{"compound": "Sr3Pt7B2", "space_group": "R-3m", "method": "r2SCAN", "K0 [GPa]": 139}
{"compound": "La₈Te", "space_group": "P-62m, hexagonal", "method": "r2SCAN", "ρλ figure of merit along the worst transport axis [×10⁻¹⁶ Ω m²]": 29.1, "charge-current spin polarization Pj [%]": -23}
{"compound": "BaSnGe", "space_group": "P63/mmc", "method": "r2SCAN", "Drude plasma frequency [eV]": 1.17, "square root of the mean-square Fermi velocity [×10⁵ m/s]": 4.09, "product of electrical resistivity ρ and carrier mean free path λ [×10⁻¹⁶ Ω m²]": 156, "ωp,min [eV]": 0.98, "ħω_p (max) [eV]": 1.25, "electrical resistivity times electron mean free path (ρ·λ) for transport along the best axis [×10⁻¹⁶ Ω m²]": 139}
{"compound": "Sc₄MgAg₅", "space_group": "P4/mmm, tetragonal", "method": "r2SCAN", "Sc 3d partial density of states at the Fermi level per eV per Sc atom": 1.01, "Ag 4d partial density of states at the Fermi level per eV per Ag atom": 0.064}